Computed values

r2SCAN meta-GGA gives CsNaO<sub>6</sub>Ta<sub>2</sub> (Fm-3m, #225) a conduction-band effective mass of 0.42 m_e.
BEEF-vdW predicts that P<sub>2</sub>Rb<sub>4</sub>Zn (R-3m, #166) has a conduction-band effective mass of 0.26 m_e.
HSE06 hybrid DFT gives AuBiNaRb (Ama2, #40) (remark: doubtful) a conduction-band effective mass of 0.33 m_e.
HSE06 hybrid DFT predicts that LiTlCl2 (Cmcm) has a conduction-band effective mass of 0.57 m_e.
HSE06 hybrid DFT gives AlCu<sub>2</sub>InTe<sub>4</sub> (I-4, #82) a conduction-band effective mass of 0.13 m_e.
SOGGA predicts that AgGeS<sub>4</sub>Sc (I-4, #82) (remark: doubtful: it relaxed to a cell whose proportions differ from the given one's by over 8%) has a conduction-band effective mass of 0.93 m_e.
DFT (PBEsol) predicts that C<sub>6</sub>HfSi<sub>2</sub>Ti<sub>3</sub> (P3m1, #156) (remark: doubtful) has a conduction-band effective mass of 0.71 m_e.
r2SCAN meta-GGA gives GeHgRb<sub>2</sub>Se<sub>4</sub> (I-42m, #121) a conduction-band effective mass of 0.48 m_e.
r2SCAN meta-GGA predicts that Br<sub>3</sub>ClPbSr (Pmm2, #25) has a conduction-band effective mass of 0.45 m_e.
DFT (PBEsol) predicts that InNaO<sub>8</sub>W<sub>2</sub> (P-3m1, #164) (remark: doubtful) has a conduction-band effective mass of 1.10 m_e.
r2SCAN meta-GGA predicts that InKO<sub>8</sub>W<sub>2</sub> (P-3m1, #164) has a conduction-band effective mass of 2.64 m_e.
rMGGAC predicts that Rb2NaLiS2 (P-4m2) has a conduction-band effective mass of 0.36 m_e.